First-principles data

| Formula | System | Functional | Remark | Smallest pseudocubic lattice constant [Å] | Second-longest pseudocubic lattice parameter [Å] | Longest pseudocubic lattice parameter [Å] |
|---|---|---|---|---|---|---|
| antipolar orthorhombic Pbca Hf0.5Zr0.5O2 with a scandium cation fraction of 6.25% and a compensating oxygen-vacancy concentration of 1.56% of O sites | Hf15Zr15Sc2O63 SQS supercell, one configuration, matched to the polar phase's (001) plane at -2% biaxial strain, own lowest-energy orientation | DFT-LDA | not checked against measurements | 4.896 | 5.083 | 5.197 |
| Sr-doped orthorhombic Pbcn HfO2 with 3.12% of cation sites doped and charge-compensating O vacancies on 1.56% of O sites | unstressed, disorder represented by a single Hf31SrO63 quasirandom cell | GGA-PBEsol | not checked against measurements | 4.935 | 5.203 | 5.676 |
| antipolar orthorhombic Pbca ZrO2 with a nickel cation fraction of 6.25% and a compensating oxygen-vacancy concentration of 3.12% of O sites | unstressed, disorder represented by a single Zr30Ni2O62 quasirandom cell | r2SCAN+rVV10 | not checked against measurements | 5.025 | 5.099 | 5.237 |
| titanium-doped Hf0.5Zr0.5O2, monoclinic P21/c polymorph, 6.25% cation-site doping | Hf15Zr15Ti2O64 SQS supercell, one configuration, matched to the polar phase's (111) plane at +1% biaxial strain, own lowest-energy orientation | r2SCAN+rVV10 | not checked against measurements | 4.915 | 5.074 | 5.279 |
| tetragonal (P42/nmc) HfO2 with Te on 3.12% of the cation sites | stress-free, one quasi-random Hf31TeO64 cell | HSE | not checked against measurements; the tetragonal cell is distorted, and is tetragonal only on average | 5.078 | 5.101 | 5.211 |
| P21/c HfO2 with 6.25% of the cations replaced by Al, charge-balanced by O vacancies at 1.56% site concentration | Hf30Al2O63 SQS supercell, one configuration, matched to the polar phase's (111) plane at +2% biaxial strain, own lowest-energy orientation | DFT-LDA | not checked against measurements | 4.880 | 5.039 | 5.223 |
| monoclinic (P21/c) Hf0.5Zr0.5O2 with Mg on 3.12% of the cation sites, compensating vacancies on 1.56% of the O sites and uncompensated vacancies on 3.12% of the O sites | stress-free, one quasi-random Zr16Hf15MgO61 cell | DFT-LDA | not checked against measurements | 5.061 | 5.145 | 5.223 |
| monoclinic (P21/c) HfO2 with Y on 6.25% of the cation sites, Gd on 6.25% of the cation sites and compensating vacancies on 3.12% of the O sites | stress-free, one quasi-random Hf28Y2Gd2O62 cell | HSE | not checked against measurements | 5.175 | 5.204 | 5.331 |